Crystal  Symmetry  Functional  Remark  Result
In<sub>4</sub>Sb<sub>2</sub>S<sub>9</sub>  P-3c1  r2SCAN  -  highest phonon frequency 318 cm-1; mean phonon frequency 167 cm-1; Debye temperature of the mean phonon frequency 321 K; widest phonon gap 0 cm-1; zero point energy 31.1 meV/atom; isochoric specific heat at 298 K 0.353 J/(g K)
LaAg2F6  C2/m  r2SCAN  has imaginary modes; may be too low, without LO-TO splitting  highest phonon frequency 498 cm-1